Calculated properties

| Crystal | Method | Remark | Result |
|---|---|---|---|
| amorphous Y39Ta36Ti25 oxide | r2SCAN+rVV10 | a learned potential made the glass | average Born dynamical charge of oxygen -2.42 e; average Born dynamical charge of tantalum 5.82 e; average Born dynamical charge of titanium 4.54 e; average Born dynamical charge of yttrium 4.06 e |
| amorphous 71.8SiO2–19.9Y2O3–8.3B2O3 (mol%) | r2SCAN+rVV10 | a learned potential made the glass | average Born dynamical charge of boron 2.28 e; average Born dynamical charge of oxygen -1.82 e; average Born dynamical charge of silicon 3.27 e; average Born dynamical charge of yttrium 3.62 e |
| Si0.72Mg0.28O0.86N0.573 glass | r2SCAN+rVV10 | a learned potential made the glass | average Born dynamical charge of magnesium 2.08 e; average Born dynamical charge of nitrogen -2.18 e; average Born dynamical charge of oxygen -1.86 e; average Born dynamical charge of silicon 3.16 e |
| (SiO2)0.864(P2O5)0.136 glass | r2SCAN+rVV10 | a learned potential made the glass | average Born dynamical charge of oxygen -1.58 e; average Born dynamical charge of phosphorus 3.41 e; average Born dynamical charge of silicon 3.33 e |
| amorphous Al75Sr25 oxide | r2SCAN+rVV10 | a learned potential made the glass | average Born dynamical charge of aluminum 2.57 e; average Born dynamical charge of oxygen -1.84 e; average Born dynamical charge of strontium 2.42 e |
| Si65H19N16 glass (ρ = 2.004 g/cm³) | r2SCAN+rVV10 | a learned potential made the glass | average Born dynamical charge of hydrogen -0.45 e; average Born dynamical charge of nitrogen -2.98 e; average Born dynamical charge of silicon 0.87 e |
| amorphous Ta52Ga26Ti22 oxide | r2SCAN+rVV10 | a learned potential made the glass | average Born dynamical charge of gallium 3.36 e; average Born dynamical charge of oxygen -2.39 e; average Born dynamical charge of tantalum 6.07 e; average Born dynamical charge of titanium 4.89 e |
| amorphous Hf78La14Si8 oxide | r2SCAN+rVV10 | a learned potential made the glass | average Born dynamical charge of hafnium 4.89 e; average Born dynamical charge of lanthanum 4.25 e; average Born dynamical charge of oxygen -2.42 e; average Born dynamical charge of silicon 3.49 e |
| Ge25Sb18S57 glass (at.%) | r2SCAN+rVV10 | a learned potential made the glass | average Born dynamical charge of germanium 2.43 e; average Born dynamical charge of sulfur -1.78 e; average Born dynamical charge of antimony 2.25 e |
| amorphous Hf43Y37La15Al5 oxide | r2SCAN+rVV10 | a learned potential made the glass | average Born dynamical charge of aluminum 2.76 e; average Born dynamical charge of hafnium 4.77 e; average Born dynamical charge of lanthanum 4.18 e; average Born dynamical charge of oxygen -2.47 e; average Born dynamical charge of yttrium 3.82 e |
| (Ta2O5)0.443(PbO)0.473(Al2O3)0.084 glass | r2SCAN+rVV10 | a learned potential made the glass | average Born dynamical charge of aluminum 3.14 e; average Born dynamical charge of oxygen -2.43 e; average Born dynamical charge of lead 3.18 e; average Born dynamical charge of tantalum 5.72 e |
| amorphous Ti50Al20Te30 oxide | r2SCAN+rVV10 | a learned potential made the glass | average Born dynamical charge of aluminum 3.22 e; average Born dynamical charge of oxygen -2.32 e; average Born dynamical charge of tellurium 4.44 e; average Born dynamical charge of titanium 4.87 e |
| (SiO2)0.8(TiO2)0.2 glass | r2SCAN+rVV10 | a learned potential made the glass; the cells have voids | average Born dynamical charge of oxygen -1.76 e; average Born dynamical charge of silicon 3.43 e; average Born dynamical charge of titanium 3.92 e |
| 70TeO2·30B2O3 glass | r2SCAN+rVV10 | a learned potential made the glass | average Born dynamical charge of boron 2.54 e; average Born dynamical charge of oxygen -1.94 e; average Born dynamical charge of tellurium 4.18 e |
| (SnO2)0.79(SiO2)0.13(ZnO)0.08 glass | r2SCAN+rVV10 | a learned potential made the glass | average Born dynamical charge of oxygen -1.99 e; average Born dynamical charge of silicon 3.40 e; average Born dynamical charge of tin 4.06 e; average Born dynamical charge of zinc 2.26 e |
| amorphous In66Al34 oxide | r2SCAN+rVV10 | a learned potential made the glass | average Born dynamical charge of aluminum 2.81 e; average Born dynamical charge of indium 3.20 e; average Born dynamical charge of oxygen -2.04 e |
| Si0.53Al0.47O0.901N0.576 glass | r2SCAN+rVV10 | a learned potential made the glass | average Born dynamical charge of aluminum 2.78 e; average Born dynamical charge of nitrogen -2.21 e; average Born dynamical charge of oxygen -1.92 e; average Born dynamical charge of silicon 3.17 e |
| Ge22Si14Te12Se52 glass (at.%) | r2SCAN+rVV10 | a learned potential made the glass | average Born dynamical charge of germanium 2.12 e; average Born dynamical charge of selenium -1.37 e; average Born dynamical charge of silicon 2.40 e; average Born dynamical charge of tellurium -0.80 e |
| As26Te50Se24 glass (at.%) | r2SCAN+rVV10 | a learned potential made the glass | average Born dynamical charge of arsenic 1.63 e; average Born dynamical charge of selenium -1.38 e; average Born dynamical charge of tellurium -0.18 e |
| amorphous Ta31Ti27Zr27Y15 oxide | r2SCAN+rVV10 | a learned potential made the glass | average Born dynamical charge of oxygen -2.51 e; average Born dynamical charge of tantalum 5.89 e; average Born dynamical charge of titanium 4.99 e; average Born dynamical charge of yttrium 4.13 e; average Born dynamical charge of zirconium 5.33 e |
| (In2O3)0.212(SnO2)0.424(GeO2)0.364 glass | r2SCAN+rVV10 | a learned potential made the glass | average Born dynamical charge of germanium 3.60 e; average Born dynamical charge of indium 3.36 e; average Born dynamical charge of oxygen -2.01 e; average Born dynamical charge of tin 4.02 e |
| Si0.85Mg0.15O0.74N0.74 glass | r2SCAN+rVV10 | a learned potential made the glass | average Born dynamical charge of magnesium 2.11 e; average Born dynamical charge of nitrogen -2.21 e; average Born dynamical charge of oxygen -1.88 e; average Born dynamical charge of silicon 3.19 e |
| (TiO2)0.758(La2O3)0.242 glass | r2SCAN+rVV10 | a learned potential made the glass | average Born dynamical charge of lanthanum 4.41 e; average Born dynamical charge of oxygen -2.54 e; average Born dynamical charge of titanium 4.70 e |
| (SiO2)0.82(Al2O3)0.124(CaO)0.056 glass | r2SCAN+rVV10 | a learned potential made the glass | average Born dynamical charge of aluminum 2.64 e; average Born dynamical charge of calcium 2.34 e; average Born dynamical charge of oxygen -1.65 e; average Born dynamical charge of silicon 3.18 e |
| (SiO2)0.827(B2O3)0.117(ZrO2)0.056 glass | r2SCAN+rVV10 | a learned potential made the glass; the cells have voids | average Born dynamical charge of boron 2.26 e; average Born dynamical charge of oxygen -1.64 e; average Born dynamical charge of silicon 3.26 e; average Born dynamical charge of zirconium 4.03 e |
| Hf0.64Al0.36O0.781N0.693 glass | r2SCAN+rVV10 | a learned potential made the glass | average Born dynamical charge of aluminum 2.92 e; average Born dynamical charge of hafnium 4.70 e; average Born dynamical charge of nitrogen -3.05 e; average Born dynamical charge of oxygen -2.50 e |
| (ZrO2)0.758(Ta2O5)0.205(Nb2O5)0.037 glass | r2SCAN+rVV10 | a learned potential made the glass | average Born dynamical charge of niobium 5.67 e; average Born dynamical charge of oxygen -2.54 e; average Born dynamical charge of tantalum 6.02 e; average Born dynamical charge of zirconium 5.33 e |
| amorphous 49.3In2O3–34.3SnO2–16.4ZrO2 (mol%) | r2SCAN+rVV10 | a learned potential made the glass | average Born dynamical charge of indium 3.31 e; average Born dynamical charge of oxygen -2.20 e; average Born dynamical charge of tin 4.06 e; average Born dynamical charge of zirconium 5.05 e |
| Ge18Si12Te70 glass (at.%) | r2SCAN+rVV10 | a learned potential made the glass | average Born dynamical charge of germanium 2.19 e; average Born dynamical charge of silicon 1.97 e; average Born dynamical charge of tellurium -0.89 e |
| Si0.84Sr0.16O0.349N0.994 glass | r2SCAN+rVV10 | a learned potential made the glass | average Born dynamical charge of nitrogen -2.32 e; average Born dynamical charge of oxygen -2.00 e; average Born dynamical charge of silicon 3.10 e; average Born dynamical charge of strontium 2.54 e |
| amorphous Al76Zr19Ti5 oxide | r2SCAN+rVV10 | a learned potential made the glass | average Born dynamical charge of aluminum 2.88 e; average Born dynamical charge of oxygen -2.04 e; average Born dynamical charge of titanium 4.24 e; average Born dynamical charge of zirconium 4.70 e |
| (HfO2)0.693(Al2O3)0.307 glass | r2SCAN+rVV10 | a learned potential made the glass | average Born dynamical charge of aluminum 2.96 e; average Born dynamical charge of hafnium 4.82 e; average Born dynamical charge of oxygen -2.22 e |